When Nb$_{5}$TaTiN$_{7}$ [I4mm, tetragonal] is calculated with PET-OMat-S (machine-learned potential), the arithmetic mean of the Voigt and Reuss shear moduli is 112.8 GPa, the aggregate Young's modulus Y (VRH) is 299.9 GPa, the C$_{11}$ is 471.7 GPa, the C$_{12}$ is 308.7 GPa, the C$_{13}$ is 143.2 GPa and the C$_{33}$ is 517.1 GPa.

When SrLi$_{4}$Se$_{2}$I$_{2}$ [P4/mmm, tetragonal] is calculated with PET-OMAD-S (machine-learned potential), the arithmetic mean of the Voigt and Reuss shear moduli is 11.61 GPa, the aggregate Young's modulus Y (VRH) is 30.06 GPa, the C$_{11}$ is 43.45 GPa, the C$_{12}$ is 19.44 GPa, the C$_{13}$ is 13.67 GPa and the C$_{33}$ is 40.29 GPa.

We ran MACE-MPA-0 (machine-learned potential) on ZnMgTi$_{4}$S$_{8}$ [F-43m, cubic] and found that its arithmetic mean of the Voigt and Reuss shear moduli is 27.54 GPa, its aggregate Young's modulus Y (VRH) is 74.62 GPa, its C$_{11}$ is 110.9 GPa, its C$_{12}$ is 72.83 GPa, its C$_{44}$ is 35.30 GPa and its ν$_{VRH}$ is 0.355.

When AlGaInN$_{3}$ [P3m1, trigonal] is calculated with PET-MAD-S 1.6 (machine-learned potential), the arithmetic mean of the Voigt and Reuss shear moduli is 85.80 GPa, the aggregate Young's modulus Y (VRH) is 221.7 GPa, the C$_{11}$ is 302.0 GPa, the C$_{12}$ is 120.6 GPa, the C$_{13}$ is 101.4 GPa and the C$_{33}$ is 347.7 GPa.

We ran SevenNet-0 (machine-learned potential) on FeHI [P6$_{3}$/mmc, hexagonal] (remark: not the ground state; doubtful: it relaxed to a cell whose proportions differ from the given one's by over 8%) and found that its arithmetic mean of the Voigt and Reuss shear moduli is 30.68 GPa, its aggregate Young's modulus Y (VRH) is 71.78 GPa, its C$_{11}$ is 89.20 GPa, its C$_{12}$ is 33.48 GPa, its C$_{13}$ is -23.40 GPa and its C$_{33}$ is 175.9 GPa.

We ran MACE-MPA-0 (machine-learned potential) on ZnHg$_{2}$SSe$_{2}$ [Cm, monoclinic] and found that its arithmetic mean of the Voigt and Reuss shear moduli is 16.04 GPa, its aggregate Young's modulus Y (VRH) is 43.21 GPa, its ν$_{VRH}$ is 0.347, its polycrystalline longitudinal sound velocity is 3.190 km/s, its S-wave velocity of the polycrystalline material is 1.545 km/s and its Θ$_{D}$ (elastic) is 172.2 K.

When CuCd2ZnO4 [P3m1] is calculated with SevenNet-l3i5 (machine-learned potential), the arithmetic mean of the Voigt and Reuss shear moduli is 19.52 GPa, the aggregate Young's modulus Y (VRH) is 55.26 GPa, the C$_{11}$ is 135.1 GPa, the C$_{12}$ is 95.18 GPa, the C$_{13}$ is 88.81 GPa and the C$_{33}$ is 170.7 GPa.

We ran r2SCAN meta-GGA on SnGe$_{4}$Si [P3m1, trigonal] (remark: doubtful) and found that its arithmetic mean of the Voigt and Reuss shear moduli is 46.79 GPa, its aggregate Young's modulus Y (VRH) is 113.7 GPa, its C$_{11}$ is 132.4 GPa, its C$_{12}$ is 35.55 GPa, its C$_{13}$ is 28.77 GPa and its C$_{33}$ is 148.6 GPa.

When ordered Sn$_{0.125}$Ge$_{0.875}$ [P3m1, trigonal] is calculated with GFN1-xTB (tight binding), the arithmetic mean of the Voigt and Reuss shear moduli is 25.44 GPa, the aggregate Young's modulus Y (VRH) is 67.75 GPa, the C$_{11}$ is 98.81 GPa, the C$_{12}$ is 53.25 GPa, the C$_{13}$ is 44.67 GPa and the C$_{33}$ is 120.9 GPa.

When Mg$_{3}$SeTe$_{2}$ [Imm2, orthorhombic] is calculated with DFT (PBEsol), the arithmetic mean of the Voigt and Reuss shear moduli is 12.70 GPa, the aggregate Young's modulus Y (VRH) is 34.44 GPa, the ν$_{VRH}$ is 0.356, the polycrystalline longitudinal sound velocity is 3.938 km/s and the S-wave velocity of the polycrystalline material is 1.863 km/s.

We ran MACE-MPA-0 (machine-learned potential) on ordered Sn$_{0.625}$Si$_{0.375}$ [P-43m, cubic] (same cell size and shape as Sn$_{5}$Ge$_{3}$) and found that its arithmetic mean of the Voigt and Reuss shear moduli is 18.40 GPa, its aggregate Young's modulus Y (VRH) is 48.07 GPa, its C$_{11}$ is 59.94 GPa, its C$_{12}$ is 32.02 GPa, its C$_{44}$ is 22.14 GPa and its ν$_{VRH}$ is 0.306.

When Co$_{3}$Ta [Pm-3m, cubic] (same cell size and shape as TaRu$_{3}$) is calculated with MACE-MPA-0 (machine-learned potential), the arithmetic mean of the Voigt and Reuss shear moduli is 50.28 GPa, the aggregate Young's modulus Y (VRH) is 120.2 GPa, the C$_{11}$ is 118.7 GPa, the C$_{12}$ is 39.27 GPa, the C$_{44}$ is 58.89 GPa and the ν$_{VRH}$ is 0.195.

We ran PET-MAD-S 1.6 (machine-learned potential) on HgMgSeTe [Pmm2, orthorhombic] and found that its arithmetic mean of the Voigt and Reuss shear moduli is 10.95 GPa, its aggregate Young's modulus Y (VRH) is 30.21 GPa, its ν$_{VRH}$ is 0.380, its polycrystalline longitudinal sound velocity is 3.136 km/s, its S-wave velocity of the polycrystalline material is 1.381 km/s and its Θ$_{D}$ (elastic) is 147.4 K.

When Cu3SbTe4 [Pm-3m] is calculated with PET-OMat-S (machine-learned potential), the arithmetic mean of the Voigt and Reuss shear moduli is 20.55 GPa, the aggregate Young's modulus Y (VRH) is 55.80 GPa, the C$_{11}$ is 131.3 GPa, the C$_{12}$ is 32.51 GPa and the C$_{44}$ is 10.34 GPa.

We ran PET-OMat-S (machine-learned potential) on HfCdO$_{2}$Se [P4/mmm, tetragonal] and found that its arithmetic mean of the Voigt and Reuss shear moduli is 49.83 GPa, its aggregate Young's modulus Y (VRH) is 128.0 GPa, its C$_{11}$ is 344.4 GPa, its C$_{12}$ is 76.83 GPa, its C$_{13}$ is 21.76 GPa and its C$_{33}$ is 110.4 GPa.

We ran CHGNet 0.3.0 (machine-learned potential) on CaCu5 [P6/mmm] and found that its arithmetic mean of the Voigt and Reuss shear moduli is 31.58 GPa, its aggregate Young's modulus Y (VRH) is 84.38 GPa, its C$_{11}$ is 123.8 GPa, its C$_{12}$ is 62.06 GPa, its C$_{13}$ is 65.52 GPa and its C$_{33}$ is 140.4 GPa.

When cubic ZrO$_{2}$ is calculated with PET-OMat-S (machine-learned potential), the arithmetic mean of the Voigt and Reuss shear moduli is 104.5 GPa, the aggregate Young's modulus Y (VRH) is 273.1 GPa, the C$_{11}$ is 519.0 GPa, the C$_{12}$ is 93.87 GPa and the C$_{44}$ is 62.14 GPa. Experimentally, it has a Young's modulus of 200 GPa (cubic, ceramic, 293 K), a C11 of 410 GPa (cubic, single crystal), a C12 of 110 GPa (cubic, single crystal, Y2O3-stabilised, 4-20 wt% Y2O3) and a C44 of 60 GPa (cubic, single crystal). Experimentally, ZrO2 (monoclinic, P21/c) has a shear modulus of 97 GPa (polycrystal, extrapolated to zero porosity).

We ran PET-OMat-S (machine-learned potential) on Hg4S2SeTe [P3m1] and found that its arithmetic mean of the Voigt and Reuss shear moduli is 13.55 GPa, its aggregate Young's modulus Y (VRH) is 36.66 GPa, its C$_{11}$ is 59.16 GPa, its C$_{12}$ is 33.17 GPa, its C$_{13}$ is 29.23 GPa and its C$_{33}$ is 72.33 GPa.

We ran SevenNet-l3i5 (machine-learned potential) on NaNb4O5F [P4/mmm] and found that its arithmetic mean of the Voigt and Reuss shear moduli is 56.66 GPa, its aggregate Young's modulus Y (VRH) is 150.7 GPa, its C$_{11}$ is 388.9 GPa, its C$_{12}$ is 86.19 GPa, its C$_{13}$ is 64.83 GPa and its C$_{33}$ is 195.8 GPa.

When AlInO$_{3}$ [R3m, rhombohedral] is calculated with PBE+D3(BJ), the arithmetic mean of the Voigt and Reuss shear moduli is 87.72 GPa, the aggregate Young's modulus Y (VRH) is 228.1 GPa and the ν$_{VRH}$ is 0.300.

We ran MACE-MPA-0 (machine-learned potential) on MnCrY$_{2}$O$_{6}$ [P-6m2, hexagonal] and found that its arithmetic mean of the Voigt and Reuss shear moduli is 61.97 GPa, its aggregate Young's modulus Y (VRH) is 164.2 GPa, its C$_{11}$ is 225.1 GPa, its C$_{12}$ is 115.7 GPa, its C$_{13}$ is 126.0 GPa and its C$_{33}$ is 217.3 GPa.

We ran MACE-MPA-0 (machine-learned potential) on Pt$_{2}$Th [Fd-3m, cubic] (same cell size and shape as ThIr$_{2}$) and found that its arithmetic mean of the Voigt and Reuss shear moduli is 57.74 GPa, its aggregate Young's modulus Y (VRH) is 159.3 GPa, its C$_{11}$ is 270.0 GPa, its C$_{12}$ is 194.9 GPa, its C$_{44}$ is 77.07 GPa and its ν$_{VRH}$ is 0.379.

We ran PET-OMat-S+D3(BJ) (machine-learned potential) on Mo$_{2}$SSe$_{2}$Te [Pm, monoclinic] and found that its arithmetic mean of the Voigt and Reuss shear moduli is 35.17 GPa, its aggregate Young's modulus Y (VRH) is 87.59 GPa and its ν$_{VRH}$ is 0.245.

We ran SevenNet-0 (machine-learned potential) on PbCaS$_{2}$ [R-3m, rhombohedral] and found that its arithmetic mean of the Voigt and Reuss shear moduli is 27.51 GPa, its aggregate Young's modulus Y (VRH) is 70.54 GPa, its C$_{11}$ is 87.22 GPa, its C$_{12}$ is 32.12 GPa, its C$_{13}$ is 40.39 GPa and its C$_{33}$ is 85.32 GPa.

When Mn3Ru3In2C2 [P4mm] is calculated with MACE-MPA-0 (machine-learned potential), the arithmetic mean of the Voigt and Reuss shear moduli is 86.49 GPa, the aggregate Young's modulus Y (VRH) is 222.3 GPa and the energy per atom referenced to the P-4m2 atomic arrangement is 11.21 meV per atom.

We ran DFT (PBEsol) on cubic ZrPbO$_{3}$ and found that its arithmetic mean of the Voigt and Reuss shear moduli is 85.38 GPa, its aggregate Young's modulus Y (VRH) is 219.9 GPa, its C$_{11}$ is 329.4 GPa, its C$_{12}$ is 94.62 GPa and its C$_{44}$ is 68.85 GPa. In experiments on it, the C11 is 180 GPa (cubic perovskite, single crystal, paraelectric phase, just above Tc, slightly clamped, Brillouin light scattering) and the C44 is 71.3 GPa (cubic perovskite, single crystal, paraelectric phase, about 151 K above the antiferroelectric transition, Brillouin light scattering).

We ran GFN1-xTB (tight binding) on Bi$_{6}$Te$_{5}$Se [P3m1, trigonal] and found that its arithmetic mean of the Voigt and Reuss shear moduli is 25.50 GPa, its aggregate Young's modulus Y (VRH) is 68.58 GPa, its C$_{11}$ is 112.7 GPa, its C$_{12}$ is 40.46 GPa, its C$_{13}$ is 66.68 GPa and its C$_{33}$ is 88.04 GPa.

We ran DFT (PBEsol) on In3PAsSb [Imm2] and found that its arithmetic mean of the Voigt and Reuss shear moduli is 25.05 GPa, its aggregate Young's modulus Y (VRH) is 65.01 GPa, its ν$_{VRH}$ is 0.298, its Vickers hardness H$_{V}$ from an empirical formula is 3.782 GPa, its polycrystalline longitudinal sound velocity is 4.008 km/s and its S-wave velocity of the polycrystalline material is 2.150 km/s.

When cubic PbTiO3 [Pm-3m] is calculated with DFT (PBEsol), the arithmetic mean of the Voigt and Reuss shear moduli is 101.7 GPa, the aggregate Young's modulus Y (VRH) is 259.3 GPa, the C$_{11}$ is 320.8 GPa, the C$_{12}$ is 128.4 GPa and the C$_{44}$ is 105.5 GPa. When it is measured, the C11 is 234 GPa (cubic paraelectric, 783 K) and the C44 is 62 GPa (cubic paraelectric, 783 K). When PbTiO3 (P4mm) is measured, the Young's modulus is 81 GPa (298 K).

When InYN$_{2}$ [P4/mmm, tetragonal] is calculated with r2SCAN meta-GGA, the arithmetic mean of the Voigt and Reuss shear moduli is 111.5 GPa, the aggregate Young's modulus Y (VRH) is 274.1 GPa, the C$_{11}$ is 328.4 GPa, the C$_{12}$ is 73.67 GPa, the C$_{13}$ is 103.6 GPa and the C$_{33}$ is 302.0 GPa.

We ran PET-OMat-S (machine-learned potential) on Ba$_{2}$SiN$_{2}$Cl$_{2}$ [C2/m, monoclinic] (at p = 2 GPa) and found that its arithmetic mean of the Voigt and Reuss shear moduli is 13.41 GPa and its aggregate Young's modulus Y (VRH) is 36.16 GPa.

When Pd$_{2}$Co$_{5}$Pt [P3m1, trigonal] is calculated with MACE-MPA-0 (machine-learned potential), the arithmetic mean of the Voigt and Reuss shear moduli is 68.17 GPa, the aggregate Young's modulus Y (VRH) is 183.3 GPa, the C$_{11}$ is 324.7 GPa, the C$_{12}$ is 154.2 GPa, the C$_{13}$ is 118.4 GPa and the C$_{33}$ is 334.4 GPa.